## amorphous indium gallium oxide with an atomic In:Ga ratio of 1:2, O atom (bonded to 3 Ga; 3.36 Å from the defect) at an O vacancy holding one H (charge +1; as H on metal; the missing O was bonded to 3 In and 1 Ga; nearest metals Ga at 1.9 Å, In at 2.1 Å, In at 2.3 Å, In at 2.7 Å and In at 3.6 Å)
DFT (r2SCAN) results
remark: not checked against measurements; a learned potential made the glass; without the cell's charged background, about 0.2 eV higher per unit of positive charge; with the core hole its sign may differ
initial-state O 1s core-level binding energy shift relative to the O average in the defect-free film: 0.92 eV
O 1s binding energy shift without final-state effects, relative to the same atom in the absence of the defect: 0.11 eV

## Si(100)-(2×1) with one Si–OH and one Si–H on every dimer (same-side OH ordering along the row), reaction O-H* + O-Ta(NMe2)4* → (O)2Ta(NMe2)3* + HNMe2 (later ligand exchange; following O-H* + Ta(NMe2)5 → O-Ta(NMe2)4* + HNMe2; the grafted Ta is bonded to one O of the surface), simulation cell of area 1.18 nm²
RPBE//r²SCAN+rVV10 results
remark: r2SCAN+rVV10 missed its lab check on barriers; may be largely strain
E_a: 0.33 eV
transition-state energy relative to the adsorbed products: 0.57 eV
effective activation barrier E_eff (maximum height of any state above any preceding state, desorption included): 0.33 eV

## β-Si3N4(0001) surface terminated with 6.0 NH2 and 6.0 NH per nm², band of the rock of NH2 bonded to Si (one mode per cell) at the reacting site before the step N-HfCl2(NH2)* + NH3 → N-HfCl(NH2)2* + HCl (earlier: HfCl4 binds at N-H and loses Cl as HCl, then NH3 replaces the grafted group's Cl with NH2, releasing HCl), simulation cell of 1.5 nm²
rev-vdW-DF2 results
remark: such values missed their lab check in r2SCAN+rVV10; less sure, as it couples to atoms that were held
ν̃_harm: 881 1/cm

## amorphous indium gallium oxide with an atomic In:Ga ratio of 1:1, O atom (bonded to 2 In and 1 Ga; 2.44 Å from the defect) at interstitial H (charge +1; as a hydroxyl; nearest metals In at 2.5 Å, In at 2.6 Å, In at 2.7 Å, Ga at 2.8 Å and Ga at 2.8 Å)
LAK on r²SCAN geometries results
remark: such values missed their lab check; a learned potential made the glass; includes a lasting rearrangement of the glass
¹⁷O C_Q: 3.81 MHz

## gaseous CrO2, name: chromium dioxide
CCSD(T)//ωB97X-D3(BJ) results
EA (adiabatic): 2.44 eV

## interstitial B at the coincidence interface of tetragonal MoSi2(110) with β-Si3N4(0001), 1 solute per 0.53 nm², 3:1 surface unit cell match, twist angle 29.9°, Si3N4 strain 3.1% and 2.8%
DFT (r2SCAN) results
remark: this method missed its lab check; an idealized interface, with no sites tried inside the Si3N4; the fracture surfaces are metastable; may not be fully relaxed; holds only for this coverage, as the guest rebuilds the face; includes a transfer of charge that parted faces wouldn't have
free-surface minus interface segregation energy per solute atom (Rice-Wang, negative = embrittling), with the solute on the Si3N4 fracture surface: -0.32 eV
ΔW_sep (solute on the Si3N4 fracture surface): -0.10 J m⁻²

## cubic Mo [Im-3m, #229], Ru-C pair (Ru on Mo's site and interstitial C), separated by 3.56 Å, 2 host atoms adjacent to both, 6 Mo around C, 108-site supercell
DFT (r2SCAN) results
shortest carbon-molybdenum distance: 1.95 angstrom

## HfO2 [Pca21], C on O's site next to Sc on Hf's site, charge 0, spin 1/2, on the O site with 3 Hf at a mean 2.10 Å, about C1 symmetry, nucleus: C with 1 O at 1.42 Å, 1 Sc at 2.21 Å and 3 Hf at 2.21 to 2.75 Å, part of the defect and with the most spin
r²SCAN on HSE06 geometries results
remark: this charge is never the stable one; the electron may be partly the host's own; in a test radical the isotropic part was over 25% off the all-electron value
isotropic ¹³C hyperfine coupling constant: 94.2 MHz
axial component b of the carbon-13 hyperfine tensor (A∥ = a + 2b): 58.8 MHz

## pre-reactive complex of the abstraction AlCl3 + GeH3 → AlCl2 + GeH3Cl in the gas phase, doublet state
PBE0-D3(BJ)//ωB97X-D3(BJ) results
remark: not checked against measurements
enthalpy minus the summed enthalpies of the isolated reactants, all at 298 K: -49.6 kJ mol⁻¹

## HfZrO4 [Pc], Al on Hf's site next to F on O's site, polar orthorhombic phase, Hf and Zr in alternate (001) planes, charge -1, spin 1/2, on the O site with 2 Hf and 1 Zr at a mean 2.11 Å, about C1 symmetry, nucleus: Al with 5 O at 1.89 to 2.00 Å and 1 F at 1.93 Å, part of the defect, 4.05 Å from the atom with the most spin
r²SCAN on HSE06 geometries results
remark: the isotropic part lacks core polarization
isotropic ²⁷Al HFCC: 0.80 MHz
²⁷Al anisotropic hyperfine constant b (A∥ = a + 2b): 0.21 MHz

## wet-chemical oxidation of silicon by an aqueous HF/H2O2 mixture as modeled at the Si-Si bond of the SiH(OH)2-SiH3 cluster, 1 mol dm⁻³ preassociated etchant, 3 further water molecules treated explicitly, oxidation in more than one elementary step
ωB97M-V/SMD//B3LYP-D4 results
remark: this method missed its lab check
free energy of activation ΔG_act (25 °C, max. rise from reactants or any prior minimum): 91.6 kJ mol⁻¹
log10(k_Eyring/s⁻¹) per bond at 25 °C with 1 mol/L pre-associated etchant: -3.3

## α-cristobalite SiO2(101) surface with 4.9 single silanol groups per nm², band of the symmetric C-H stretch of CH2 bonded to C and O (the lower in wavenumber of 2 such; one mode per cell) at the reacting site after the step O-HfCl3* + glycol → O-HfCl2(OCH2CH2OH)* + HCl (earlier: HfCl4 binds at O-H and loses Cl as HCl), simulation cell of 1.6 nm²
r²SCAN+rVV10 results
remark: such values missed their lab check in r2SCAN+rVV10; the product may have lower forms
ν̃_harm: 2994 1/cm
anharmonic wavenumber ν̃_anh (Morse approximation): 2863 1/cm
ν̃_harm with H replaced by ²H: 2178 1/cm

## amorphous In-Ga oxide (In:Ga = 2:1), In atom (bonded to 6 O; to 7 O without the defect; 2.41 Å from the defect) at an O vacancy holding two H (charge +2; as one H on metal and a hydroxyl; the missing O was bonded to 1 In and 2 Ga; nearest metals Ga at 2.0 Å, Ga at 2.1 Å, In at 2.4 Å, In at 3.0 Å and Ga at 3.7 Å)
DFT (r2SCAN) results
remark: not checked against measurements; a learned potential made the glass; without the cell's charged background, about 0.2 eV higher per unit of positive charge; with the core hole its sign may differ
initial-state In 1s core-level binding energy shift relative to the In average in the defect-free film: 0.46 eV
In 1s binding energy shift without final-state effects, relative to the same atom in the absence of the defect: 0.42 eV

## bare Ta(110), ordered monolayer of the phosphonic acid C10H6F17O3P (R-PO(OH)2 → RPO3H* + ½ H2, R = 1H,1H,2H,2H-perfluorodecyl), 3.26 molecules per nm², 1 per cell
r²SCAN+rVV10 on rev-vdW-DF2 geometries results
remark: this kind of calculation missed its lab check; such changes were mostly too negative
work-function modification Δϕ due to the coating: -2.62 eV

## A-type La2O3, Cu-on-La substitution (Cu(La))
hybrid DFT (HSE06) results
remark: less sure for a partly filled d or f shell; r2SCAN misplaces the host's 4f levels; the host's gap may be too narrow; this method missed its lab check
(3+/2+) triple donor level above the valence band: 0.85 eV
(3+/2+) triple donor level below the conduction band: 4.38 eV
(-/2-) double acceptor level above the valence band: 2.48 eV
(-/2-) double acceptor level below the conduction band: 2.76 eV

## orthorhombic Ag3Sn [Pmmn, #59], D0a, cell axes b < c < a, [100] uniaxial tensile loading, transverse and shear stresses relaxed
DFT (r2SCAN) results
lateral strain in the [010] direction at 10% elongation: -2.4 %
lateral strain in the [010] direction at 12.5% elongation: -2.7 %

## bulk AlSb (F-43m) in which C substitutes for 6.25% of the Sb (N_C = 1.1×10²¹ cm⁻³), periodic impurity array (q = 0), undoped r2SCAN+rVV10 latt. params., w/o SOC
LAK on r²SCAN geometries results
remark: the same calculation in HSE06 missed its lab check
computed shift in bandgap energy from the undoped to the doped crystal (host-like band edges): -0.093 eV

## H-decorated V_O near the interface between Al2O3 and GaN(0001), N-face (000-1) GaN/a-Al2O3 interface 2, 1.1 Å into the Al2O3
hybrid DFT (HSE06) results
remark: one site in one model; the passivant doesn't stay bonded at the defect; the defect moves or rebonds away from this site; its depth differs with its charge
net spin moment, q = +3: 0.00 Bohr magnetons
d(H–O), shortest bond of the H atom, q = +3: 0.990 angstrom
IAO charge of the H atom, charge state +3: 0.40 e

## α-Al2O3, C-Ga pair (C(Al)–Ga(Al)), charge +2, spin 1/2, about C1 symmetry, nucleus: Al with 5 O at 1.80 to 1.94 Å, 1.88 Å from the atom with the most spin
hybrid DFT (HSE06) results
remark: the isotropic part lacks core polarization
smallest-magnitude principal component of A(²⁷Al): -16.9 MHz
aluminum-27 A-tensor principal value ranked second by magnitude: -20.0 MHz
largest-magnitude principal component of A(²⁷Al): -20.2 MHz

## beta-Ga2O3 [C2/m], Ti on Ga's site, on the Ga site with 6 O neighbours at a mean 2.00 Å, net spin 0 μB at charge +1 and 1 μB at charge 0
HISS results
offset ΔQ of the potential energy curve minima for charge states +1 and 0: 1.58 amu^½ Å
ΔR_max between charge states +1 and 0: 0.13 angstrom

## oxygen vacancy near the a-HfO2/a-SiO2 interface (model 2), 1.0 Å into the amorphous HfO2 from interface 1, total charge 0, reaction: the O vacancy + H2 → 2 H on its cations
RPBE results
remark: one path at one site in one model; the H2 is bound to the site; not checked against measurements
E_TS − E_FS: 1.18 eV

## GaAs(110), outermost Ga atoms each bonded to one OH, outermost As atoms each bonded to one H, reaction O-H* + Ti(NMe2)4 → O-Ti(NMe2)3* + HNMe2 (first ligand exchange), surface supercell of 1.35 nm²
r²SCAN+rVV10 results
zero-point energy correction to the activation energy from the adsorbed state: -0.07 eV
ΔE_ZPE of the TS with respect to the separated reactants: -0.02 eV
ZPE(adsorbed state before reaction) − ZPE(separated reactants): 0.06 eV
zero-point energy correction to the reaction energy from the separated reactants to the separated products: 0.05 eV

## aqueous oxidation of the Si-P bond of SiH2(OH)-PH2 (a cluster model of phosphorus-doped silicon) by H2O2 with NH3, 1 mol dm⁻³ preassociated etchant, 3 further water molecules treated explicitly, oxidation in more than one elementary step
PBE0-D3(BJ)/SMD//B3LYP-D4 results
remark: this method missed its lab check; the change with temperature is unreliable
log10(k_Eyring/s⁻¹) per bond at 80 °C with 1 mol/L pre-associated etchant: 3.6

## cubic AlNi3 [Pm-3m, #221], Br trapped at a vacancy of Ni, bromine with 8 Ni and 4 Al in its coordination shell
RPBE on rescaled r²SCAN geometries results
remark: not checked against measurements; run without spin, though r2SCAN would give the crystal moments; the small cell strains the interstitial, raising its energy
binding energy E_b between the vacancy and the Br interstitial (zero-point vibrations omitted, positive if binding is favourable): 4.17 eV
Br–vacancy binding energy (relative to interstitial Br, positive for attraction, with r2SCAN ZPE correction): 4.20 eV

## the reaction CoCp(CO)2* → Co(CO)2* + (Cp)* on Si-terminated CoSi2(111) precovered with 2.0 (Cp) per nm², 1.49 nm² cell
harmonic transition-state theory on r²SCAN+rVV10//rev-vdW-DF2 results
remark: the same calculation in rev-vdW-DF2 missed its lab check on clean surfaces' barriers; the layer rearranges into a higher form than its reference, and a lower one may exist; the search may have missed a lower arrangement of the layer; DFT didn't follow the whole path; may be too fast, as any rise to the separated fragments isn't counted
log10(k_f/s⁻¹) at 200 °C: -3.7
log10(k_f/s⁻¹) at 300 °C: -0.6
log10(k_f/s⁻¹) at 400 °C: 1.6

## a-In–Ga–Zn–O with cation ratio In:Ga:Zn = 1:1:4, O atom (bonded to 1 In and 2 Ga; 2.96 Å from the defect) at an O vacancy holding one H (charge -1; as H on metal; the missing O was bonded to 1 Ga and 2 Zn; nearest metals Zn at 1.4 Å, Ga at 1.8 Å, Zn at 2.0 Å, Zn at 3.4 Å and In at 3.6 Å)
DFT (r2SCAN) results
remark: not checked against measurements; a learned potential made the glass; it may ionize in a larger cell; metals trap two of the electrons, and in HSE06 such forms are almost never as stable as charge +1; without the cell's charged background, about 0.2 eV higher per unit of positive charge; with the core hole its sign may differ
initial-state O 1s core-level binding energy shift relative to the O average in the defect-free film: -0.43 eV
O 1s binding energy shift without final-state effects, relative to the same atom in the absence of the defect: -0.32 eV

## oxygen vacancy in amorphous indium–silicon oxide (In:Si atomic ratio 14:1), E_F = E_CBM, μ = ½E(O2)
DFT (r2SCAN) results
remark: a learned potential made the glass; not checked against measurements; some of its traps are shallow in r2SCAN, and may ionise in a larger cell
std. dev. of formation energy over sites, q = 0: 0.67 eV

## Si adatom on Al(100)
r²SCAN+rVV10 results
nearest-neighbour distance to Al at the saddle point for the most facile hop: 2.44 angstrom
height above the topmost atom of the clean surface at the saddle point of the lowest-barrier hop: 1.84 angstrom
abs(m_s) of the adatom from Hirshfeld partitioning, saddle point of the lowest-barrier hop: 0.00 Bohr magnetons

## amorphous indium zinc oxide with an atomic In:Zn ratio of 1:2, In atom (bonded to 6 O; 2.86 Å from the defect) at interstitial H (charge -1; as H on metal; nearest metals In at 1.8 Å, Zn at 1.9 Å, Zn at 2.1 Å, In at 2.9 Å and In at 2.9 Å)
LAK on r²SCAN geometries results
remark: such values missed their lab check, which had only other elements; a learned potential made the glass; usually not the lowest form at this charge
C_Q (e²qQ/h) of ¹¹⁵In: -140 MHz

## the aqueous conversion of [RuO(C3H2O4)(H2O)3] (octahedral, triplet, ligand bound by 2 carboxyl O) to [Ru(C3H2O4)(OH)2(H2O)] (trigonal bipyramidal, singlet, ligand bound by 2 carboxyl O), balanced by liquid water; ligand, in any protonation state: malonate
r²SCAN-D4/SMD//B3LYP-D4 with no outer waters results
remark: not checked against measurements
Gibbs energy change under standard-state conditions at 25 °C: 26.5 kJ mol⁻¹

## a-In–Ga–Zn–O with cation ratio In:Ga:Zn = 5:1:3, Zn atom (bonded to 4 O; 2.37 Å from the defect) at an O vacancy (charge +2; the missing O was bonded to 2 In and 2 Zn; nearest metals In at 2.1 Å, Zn at 2.4 Å, In at 2.5 Å, Zn at 2.7 Å and Zn at 2.9 Å)
HSE06 on r²SCAN geometries results
remark: such values missed their lab check; a learned potential made the glass; includes a lasting rearrangement of the glass
zinc-67 quadrupolar coupling C_Q: 29.3 MHz

## bare (0001)-oriented cobalt surface, surface Co atom (bonded to H and 9 Co, and to C of the adsorbate; level with the adsorbate-free surface's top heavy atom; one of 2 alike) beside intact adsorbed (benzene)(1,3-cyclohexadiene)ruthenium, adsorbate coverage of 1.19 per nm²
r²SCAN ΔSCF on r²SCAN+rVV10 geometries results
remark: its lab check passed, but had no case like this; partly dissociated, with a bond stretched by over 18%; about the mean of a spin-split line
binding energy offset of the cobalt 2p3/2 photoemission peak from the substrate's own peak: -0.07 eV
Co 2p3/2 initial-state shift vs. the substrate line: -0.15 eV
final-state component of the Co 2p3/2 CLS (referenced to the substrate line): 0.08 eV